Sn4PbGeSi2 (Cm), +1.5% biaxial strain in the (001) plane / HSEsol / average volume per atom 29.5 A^3/atom
tetragonal ordered Cs$_{0.5}$Rb$_{0.5}$InO$_2$ (I-4, No. 82) / MACE-MPA-0 (machine-learned potential) / formation energy per atom -1.61 eV/atom
cubic LuNi$_4$Ge (F-43m, No. 216) / DFT-PBEsol / density of electronic states g(E) within roughly 0.2 eV on either side of the Fermi level 0.833 states/eV per atom / direction-averaged ω$_p$ 3.164 eV / product of resistivity and electron mean free path, averaged over directions 14.39 10⁻¹⁶ Ω m²
Mg2Pb3S3Se2 (R-3m), +2% biaxial strain in the (10-10) plane, other dimensions held / DFT-HSE06 / lowest Γ-point phonon frequency excluding acoustic modes (imaginary reported as negative) 26.18 cm-1
orthorhombic Ta$_5$Mo$_3$ (Cmmm, No. 65) / DFT-r2SCAN / ρ(300 K) 10.2 μΩ cm
trigonal ordered Rb$_{0.5}$Na$_{0.5}$ZnSb (P-3m1, No. 164) / PET-OMat-S (machine-learned potential) / arithmetic mean of the Voigt and Reuss shear moduli 17.86 GPa / E$_{Hill}$ 42.96 GPa / C$_{11}$ 80.84 GPa / C$_{12}$ 20.28 GPa / C$_{13}$ 5.52 GPa / C$_{33}$ 27.25 GPa
In2CO (R-3m) / DFT-PBEsol / lowest Γ-point phonon frequency excluding acoustic modes (imaginary reported as negative) 47.81 cm-1
monoclinic ordered In$_{0.5}$Ga$_{0.5}$As$_{0.25}$Sb$_{0.25}$P$_{0.5}$ (Pm, No. 6), at 1 GPa / DFT-HSE06 / maximum distance from Ga to its first-shell neighbors 2.591 Å / volume change -1.474 %
rhombohedral CaCrF$_6$ (R-3, No. 148) / vdW-DF-C09 / net magnetization 0.25 μB/atom
tetragonal ZnAl$_2$SnN$_4$ (I-4, No. 82) / DFT-PBEsol / bulk modulus B$_0$ 176 GPa
tetragonal Ag$_2$HgSnS$_4$ (I-42m, No. 121), +0.5% uniaxial strain along [001] / DFT-HSE06 / theoretical minimum vertical band gap 1.016 eV / energy relative to the unstrained structure 0.058 meV atom⁻¹ / applied uniaxial stress (σ > 0 for tension) 0.151 GPa [measured: unstrained Ag2HgSnS4 (wurtzite-stannite, Pmn21): band gap 1.32 eV]
rhombohedral Mg$_3$Y$_2$O$_6$ (R3m, No. 160) / DFT-HSE06 / theoretical minimum vertical band gap 3.697 eV
rhombohedral LaAuO$_3$ (R-3c, No. 167) / DFT-r2SCAN (remark: doubtful) / lowest Γ-point phonon frequency excluding acoustic modes (imaginary reported as negative) -216.7 cm-1
GaBAs2 (P3m1), +1.2% biaxial strain in the (0001) plane / DFT-PBEsol (remark: doubtful: the gap is so narrow that the bands may be crossed or inverted) / theoretical minimum vertical band gap 0.062 eV
orthorhombic Ga$_5$N$_4$P (Imm2, No. 44) / GFN1-xTB (tight binding) / bulk modulus B$_0$ 85 GPa
trigonal CdZn$_5$S$_4$Se$_2$ (P3m1, No. 156) / r2SCAN+D3(BJ) / theoretical minimum vertical band gap 1.916 eV
Ga3NPBi (P1) / DFT-PBEsol / lattice constant a 3.643 Å / cell parameter along the b axis 5.563 Å / c 6.660 Å / theoretical density 6.567 g/cc / average nearest-neighbor distance 2.172 Å / Bi–neighbour distance averaged over the 4 closest atoms 2.739 Å
ZnGa2STe2Se (P1) / DFT-r2SCAN (remark: doubtful) / harmonic average of the effective mass of holes over crystal directions 0.288 m_e
trigonal SrCoO$_2$ (P3$_1$21, No. 152) / MACE-MPA-0 (machine-learned potential) / C$_{44}$ 27.48 GPa / highest zone-center phonon frequency of the computed cell 525.8 cm-1 / Hill-averaged Poisson ratio 0.361 / polycrystalline longitudinal elastic wave velocity v$_l$ 5.023 km/s / v$_t$ (polycrystal) 2.345 km/s / θ$_D$ from the mean sound velocity 315.3 K
cubic ordered Mg$_{0.25}$Cd$_{0.75}$S (P-43m, No. 215), -2.4% biaxial strain in the (001) plane, other dimensions held / DFT-PBEsol / energy relative to the unstrained structure 11.61 meV atom⁻¹ / ⟨σ$_∥$⟩ (tension positive) -3.378 GPa
FrBiBr6 (R-3), +0.75% biaxial strain in the (11-20) plane / PET-MAD-S 1.6 (machine-learned potential) / energy relative to the unstrained structure 0.446 meV atom⁻¹ / ⟨σ$_∥$⟩ (tension positive) -0.033 GPa
monoclinic Fr$_2$K$_3$Cl$_5$ (C2/m, No. 12) / DFT-HSE06 (remark: without LO-TO splitting) / ω$_{max}$(Γ) 179 cm-1
rhombohedral AlGaSnI$_6$ (R3, No. 146), -0.5% uniaxial strain along [1-100] / r2SCAN50 / theoretical minimum vertical band gap 5.075 eV
Al3P2As (I-4m2), +3% biaxial strain in the (001) plane, other dimensions held / DD-RSH-CAM / theoretical minimum vertical band gap 2.694 eV